Simulation summary

Compound & Symmetry & Theory & Remark & Energy of mixing ΔE_mix (reference states: Zn3SeTe2 and Zn3STe2, both in space group C222) [meV per atom] \\
\hline
Zn6SeSTe4 & C2 & revPBE & doubtful: it includes the strain energy of another functional's geometry & 0.010 \\